## Pd₆Sn₂As in P6̄2m
DFT (r2SCAN) results
interband ε2 at 3 eV: 10
interband ε2 at 5 eV: 7.1